Crystal & Theory & Lattice constant a [Å] & Lattice constant c [Å] & lab value \\
\hline
rhombohedral perovskite LaGaO$_{3}$ & r2SCAN & 5.539 & 13.36 & a = 5.543, c = 13.437 Å (trigonal) \\